DFT results

At the DFT (r2SCAN) level, copper incorporated on the gallium sublattice in wurtzite GaN (space group P63mc) (charge -2, atom: Ga with 4 N at 1.88 to 1.98 Å, 3.2 Å from the defect) shows a ground-state Bader charge of Ga of 1.61 e and a Bader charge difference Δq of Ga (defective minus pristine crystal) of 0.00 e.